Within r2SCAN, strontium hydride chloride (space group P4/nmm, tetragonal) is found to have a modulus of rigidity of 26.2 GPa, a Young's modulus of 65.2 GPa, a Poisson coefficient of 0.24, a crystal density of 3.51 g/cc, a bulk modulus of 42.4 GPa and a universal anisotropy index (5G_V/GR + KV/KR − 6) of 0.24. Measurements on SrHCl (P4/nmm) find a density of 3.52 g/cm³ (PbFCl type).

La₂Pd₅Zn₃ (space group Ibam, orthorhombic) was studied in r2SCAN, where its reflectivity for light of wavelength 450 nm equals 49 %, its reflectivity for light of wavelength 550 nm equals 50 %, its reflectivity for light of wavelength 633 nm equals 54 % and its reflectivity for light of wavelength 650 nm equals 55 %.

C₃H₆AuIN₂S (space group P2₁/c, monoclinic) was studied in HSE06, where its theoretical Eg equals 3.6 eV.

WMo3Te2S6 (space group P-6m2) was studied in HSE06, where its theoretical electronic band gap Eg with SOC included equals 0.00 eV.

Within r2SCAN, CeSi₃N₅ (space group P2₁2₁2₁, orthorhombic) is found to have a heat of formation of -1.5 eV atom⁻¹.

Within r2SCAN, Mg₂Ir₅SnB₂ (space group P4/mbm, tetragonal) is found to have a density of electronic states at εF of 0.13 per eV per atom.

Within r2SCAN+rVV10, InSn₂Bi (space group Pmmn, orthorhombic) is found to have a ratio of absorption cross-section to particle volume for a small sphere suspended in water at wavelengths of 400 to 700 nm of 5.2 μm²/μm³ and a ratio of absorption cross-section to particle volume for a small sphere suspended in water at wavelengths of 700 to 1350 nm of 1.9 μm²/μm³.

Within r2SCAN, Cu₂GaRuO₄ (space group P-3m1, trigonal) is found to have a main component Vzz of the EFG tensor at Cu of -8.07 ×10²¹ V/m², an EFG asymmetry (Cu) of 0.01, a modulus of the copper nuclear quadrupole coupling e²Qq/h of 43.0 MHz, a highest NQR transition frequency for Cu of 21.5 MHz, a main component Vzz of the EFG tensor at Ga of 3.93 ×10²¹ V/m² and an EFG asymmetry (Ga) of 0.70.

AgPtAuF6 (space group P-31c) was studied in r2SCAN shifted to the HSE06 gap + spin-orbit coupling, where its refractive index n (λ → ∞) equals 2.01, its ε∞ equals 4.06, its refractive index at a wavelength of 589 nm equals 2.19, its birefringence Δn at long wavelengths equals 0.116, its 589 nm birefringence equals 0.144 and its direct optical absorption onset E_onset at 1 μm⁻¹ equals 2.78 eV.

NaCuThSe₃ (space group Cmcm, orthorhombic) was studied in r2SCAN+rVV10, where its nearest-neighbour Cu–Se distance equals 2.43 Å, its nearest-neighbour Th–Se distance equals 2.90 Å and its nearest-neighbour Na–Se distance equals 3.07 Å.

Within r2SCAN+rVV10, Ba₄In₂Te₂Se₅ (space group P4/mbm, tetragonal) is found to have a Ba 5p orbital occupancy per atom of 6.0, a centre of gravity of the occupied Ba 5p states with respect to the top of the valence band of -12.57 eV, an In 5s orbital occupancy per atom of 1.0, a centre of gravity of the occupied In 5s states with respect to the top of the valence band of -5.92 eV, an In 5p orbital occupancy per atom of 1.7 and a Te 5s orbital occupancy per atom of 1.8.

Pd₂MnIn (space group P4/mmm, tetragonal) was studied in r2SCAN, where its plasma energy equals 5.70 eV, its √⟨v_F²⟩ equals 7.41 ×10⁵ m/s, its ρ0λ product equals 11.8 ×10⁻¹⁶ Ω m², its lowest Drude plasma frequency equals 4.94 eV, its maximum Drude plasma frequency equals 6.04 eV and its ρ × λ (best axis) equals 10.7 ×10⁻¹⁶ Ω m².

Within r2SCAN, dinickel boride (space group C2/m, monoclinic) is found to have a closest B–B contact distance of 1.83 Å and a nearest-neighbour Ni–B distance of 2.01 Å.

Within r2SCAN, CuInSeS (space group Cc, monoclinic) is found to have an elastic constant C44 of 36.8 GPa, an elastic constant C55 of 36.9 GPa, an elastic constant C66 of 15.1 GPa, an elastic constant C15 of 0.2 GPa, an elastic constant C25 of -1.4 GPa and an elastic constant C35 of -1.4 GPa.

Within r2SCAN+rVV10, C10H11Br2CuNO5S (space group P-1) is found to have a nearest-neighbour Cu–O distance of 1.88 Å and a nearest-neighbour C–Br distance of 1.90 Å.

TiNbGeC (space group P-6m2, hexagonal) was studied in r2SCAN, where its modulus of rigidity equals 71.7 GPa, its Young's modulus equals 190 GPa, its Poisson coefficient equals 0.33, its crystal density equals 6.79 g/cc, its bulk modulus equals 184 GPa and its universal anisotropy index (5G_V/GR + KV/KR − 6) equals 1.7.

Within r2SCAN, BaNiZn11 (space group C2/m) is found to have a heat of formation of -0.1 eV atom⁻¹.

Within r2SCAN, LuGG garnet is found to have an average volume of lutetium atoms by Bader partitioning of 11.5 Å³, an average volume of gallium atoms by Bader partitioning of 8.0 Å³ and an average volume of oxygen atoms by Bader partitioning of 12.6 Å³.

Within r2SCAN+U, Cu₂NiAsO₆ (space group C2/c, monoclinic) is found to have an energy separation to the next valence band of the same spin of 0.03 eV.

KNa4I5 (space group Immm) was studied in r2SCAN+rVV10 shifted to the HSE06 gap, where its direct optical absorption onset E_onset at 1 μm⁻¹ equals 4.73 eV, its theoretical excess of the optical onset over the energy gap equals 0.04 eV, its direct optical absorption onset E_onset at 10 μm⁻¹ equals 5.64 eV, its α at 589 nm (direct transitions only) equals 0.00 per μm and its ideal solar cell efficiency for a 0.5 μm thick absorber with direct absorption only equals 0.0 %.

Eu₃P₂S₈ (space group R-3c, rhombohedral) was studied in r2SCAN+rVV10, where its heat of formation equals -1.4 eV atom⁻¹.

Ba₂SrNbO₆ (space group C2/m, monoclinic) was studied in r2SCAN, where its modulus of the strontium nuclear quadrupole coupling e²Qq/h equals 28.5 MHz, its highest NQR transition frequency for Sr equals 4.74 MHz, its main component Vzz of the EFG tensor at Nb equals -1.47 ×10²¹ V/m², its EFG asymmetry (Nb) equals 0.56, its modulus of the niobium nuclear quadrupole coupling e²Qq/h equals 11.4 MHz and its highest NQR transition frequency for Nb equals 1.84 MHz.

ordered Zr₃Ga₀.₅Al₀.₅ (space group P-6m2, hexagonal) was studied in r2SCAN, where its modulus of rigidity equals 46.2 GPa, its Young's modulus equals 120 GPa, its Poisson coefficient equals 0.30, its crystal density equals 6.40 g/cc, its bulk modulus equals 102 GPa and its universal anisotropy index (5G_V/GR + KV/KR − 6) equals 0.36.

SrPt₂Cu₃ (space group P6/mmm, hexagonal) was studied in r2SCAN, where its average volume of strontium atoms by Bader partitioning equals 17.2 Å³, its average volume of platinum atoms by Bader partitioning equals 20.7 Å³ and its average volume of copper atoms by Bader partitioning equals 14.3 Å³.